Simulation summary

Crystal, Space group, System, Method, Remark, Result
Föppl-structure LiO, -, uniaxial strain ε = +1% along [11-20], DFT-PBEsol, doubtful, direction-averaged hole mass m_h (harmonic mean) 2.653 m0
SrTiO3, P63/mmc, +1.2% biaxial strain in the (0001) plane, DFT-PBE, -, direction-averaged hole mass m_h (harmonic mean) 1.454 m0
Cd5S3Se2, I-4m2, -, DFT-PBEsol, -, direction-averaged hole mass m_h (harmonic mean) 0.224 m0
CuAlTi2O6, "R3, #146", -, r2SCAN+D3(BJ)-ATM, doubtful, direction-averaged hole mass m_h (harmonic mean) 5.178 m0
Lu2YSc3O9, "P3m1, #156", +1.5% (0001) biaxial strain, MS2, -, direction-averaged hole mass m_h (harmonic mean) 1.026 m0; strain energy 5.264 meV atom⁻¹; average of the two in-plane principal stresses (tension taken as positive) 4.561 GPa
ordered Mo0.25W0.75Te2, -, nanosheet, DFT-PBEsol, -, direction-averaged hole mass m_h (harmonic mean) 0.478 m0
InBN2, "Pmm2, #25", -, DFT (LDA), doubtful: the gap is so narrow that the bands may be inverted, direction-averaged hole mass m_h (harmonic mean) 0.292 m0
ordered Ba0.5Sr0.5ZrO3, "P4/mmm, #123", uniaxial strain ε = +2.4% along [001], DFT-PBE, doubtful, direction-averaged hole mass m_h (harmonic mean) 1.336 m0